Simulation summary

Compound  Space group  System  Functional  Result  measured
niobium iron nitride (Nb₄Fe₂N)  Fd3̄m, No. 227  -  r2SCAN  formation energy -0.5 eV/atom  -
Zr3CN2  P-3m1  -  HSE06  computed band gap 0.0 eV  -
orthorhombic CaO₃Ti  -  -  r2SCAN  depth of the self-trapped hole's level 1.44 eV; hole self-trapping energy 0.489 eV  -
Na2ZnV2O7  P-421m  -  r2SCAN  depth of the self-trapped hole's level 1.72 eV; hole self-trapping energy 0.63 eV; depth of the level of a hole self-trapped on O 1.72 eV  -
GaNV₂ MAX phase  -  (101̄2) surface  r2SCAN  work function 3.8 eV  -
θ-Al₂Cu  I4/mcm, No. 140  (110) surface  r2SCAN  surface energy 1.2 J/m2  -
strontium gallium arsenide (SrGa₂As₂)  P2/m, No. 10  -  r2SCAN  density 5.14 g/cm³; energy above competing phases -22 meV/atom; cohesive energy 3.42 eV/atom  density 5.175 g/cm³ (monoclinic, 200 K, X-ray density)
NiAs-type PtSn  P63/mmc  (10-10) surface, slab: large  RPBE  adsorption energy of CO by RPBE -0.37 eV  -
CrO₅P  P4/n, No. 85  -  r²SCAN+rVV10  formation energy -2.1 eV/atom  -
tantalum molybdenum carbide (Ta₂Mo₂C₃)  C2/m, No. 12  -  r2SCAN  density 11.74 g/cm³; energy above competing phases 44 meV/atom; cohesive energy 7.55 eV/atom; states at Fermi level 0.40 per eV per atom  -
calcium copper oxide (CaCu₂O₄)  I4₁/a, No. 88  -  HSE06 with spin-orbit coupling where it matters, at 300 K  density-of-states mass of the electrons in HSE06 2.14 mₑ  -
BrLuO₂Se₂Y₂  I4mm, No. 107  -  r2SCAN  bulk modulus 69 GPa  -